HISS predicts that V_O with added Cl near the a-HfO2/a-In2O3 interface (1.0 Å from interface 1 on the amorphous HfO2 side) (remark: one site in one model; a lower structure may be missing; not checked against measurements) has a dissociation energy for release of a free Cl atom, E_F at midgap of a-In2O3 of 2.24 eV and an energy required to remove the Cl atom to a free atom, with the Fermi level at the CBM of amorphous In2O3 of 3.72 eV.
HISS predicts that V_O with added Cl near the a-Al2O3/a-InGaZnO4 interface (5.1 Å from interface 1 on the amorphous Al2O3 side) (remark: one site in one model; not checked against measurements) has an energy required to remove the Cl atom to a free neutral atom at fixed defect charge +1 of 4.10 eV.
HISS predicts that missing O atom with Cl added, near the boundary of amorphous SiO2 on amorphous InGaZnO4 (model 2) (1.2 Å from interface 1 on the amorphous InGaZnO4 side) (remark: one site in one model; the defect moves or rebonds away from this site; a nearby site is lower; a lower structure may be missing; not checked against measurements) has an E_bind of Cl (isolated-atom reference, positive = stable against loss of the atom), E_F at the amorphous InGaZnO4 VBM of -0.02 eV and a dissociation energy for release of a free Cl atom, E_F at midgap of a-InGaZnO4 of 1.76 eV.